Computed values

Crystal	Symmetry	Theory	Result
Th2Ni2In	P4/mbm	r2SCAN	calculated density 10.71 g/cc; E_compound − E_competing phases -60 meV atom⁻¹; E_coh 5.25 eV/atom; DOS(EF) 0.73 per eV per atom
orthorhombic Ga(OH)F2	Pna2_1, #33	PBE	computed E_gap 3.4 eV